Simulation summary

- zirconium iridium arsenide (ZrIrAs) (space group Imm2), neutral arsenic self-interstitial, 24-atom cell, chemical potentials of the pure elements: MS0 (remark: doubtful: it includes the strain energy of another functional's geometry) E_form 2.21 eV
- PbCd5Se6 (space group R3), neutral Se interstitial, 24-atom cell, from the pure elements: LDA (remark: doubtful: it includes the strain energy of another functional's geometry) E_form 0.72 eV
- scandium gallium silicide (Sc5Ga2Si) (space group Fmmm), neutral gallium antisite on the silicon site, 32-atom cell, chemical potentials of the pure elements: r2SCAN+D3(BJ)-ATM E_form 0.33 eV
- V2Pt3Se5Te5 (space group P1), neutral tellurium self-interstitial, 30-atom cell, chemical potentials of the pure elements: r2SCAN+D3(BJ) E_form 2.91 eV
- VNiGa (space group P63/mmc), neutral Ga vacancy, 36-atom cell, from the pure elements: r2SCAN+rVV10 E_form 1.36 eV
- rubidium chromium chloride (RbCrCl3) (space group P-1), neutral chlorine self-interstitial, 30-atom cell, chemical potentials of the pure elements: MACE-MPA-0 (machine-learned potential) (remark: not the ground state) E_form -1.03 eV
- niobium molybdenum nitride (NbMoN2) (space group Pmma), neutral niobium vacancy defect, 32-atom cell, chemical potentials of the pure elements: PBEsol E_form 2.81 eV
- Mo2SSe2Te (space group P-6m2), neutral molybdenum vacancy defect (next to 3 Se and 3 Te), 36-atom cell, chemical potentials of the pure elements: r2SCAN (remark: doubtful: it includes the strain energy of another functional's geometry) E_form 4.04 eV
- intermetallic Y2Pd2Al (space group P4/mbm), neutral palladium vacancy defect, 30-atom cell, chemical potentials of the pure elements: HSE06 (remark: doubtful: it includes the strain energy of another functional's geometry) E_form 1.80 eV
- Nb5Ru3 (space group P4/mmm), neutral Nb-on-Ru antisite (site 1 of 2), 32-atom cell, Ru-rich: PBEsol E_form -0.18 eV
- Hf2FeCu (space group Fm-3m), neutral Hf-on-Fe antisite, 32-atom cell, from the pure elements: r2SCAN+rVV10 (remark: doubtful: it includes the strain energy of another functional's geometry) E_form 1.97 eV
- intermetallic PtPd2In (space group P4/mmm), neutral indium antisite on the platinum site, 32-atom cell, chemical potentials of the pure elements: PBEsol E_form -0.79 eV
- SrGa2S2Se2 (space group Cccm), neutral gallium vacancy defect, 42-atom cell, chemical potentials of the pure elements: HSE06 E_form 4.81 eV
- magnesium yttrium bismuth oxide (Mg2YBiO6) (space group R3), neutral yttrium antisite on the magnesium site (site 1 of 2), 40-atom cell, chemical potentials of the pure elements: PBEsol E_form -2.02 eV
- Ga7AlAs2Sb6 (space group Pm), neutral Sb vacancy (site 5 of 6), 32-atom cell, from the pure elements: vdW-DF-cx (remark: doubtful: it includes the strain energy of another functional's geometry) E_form 2.19 eV
- α-BaZrP2O8, neutral oxygen self-interstitial, 36-atom cell, chemical potentials of the pure elements: BLYP (remark: doubtful: it includes the strain energy of another functional's geometry) E_form 1.95 eV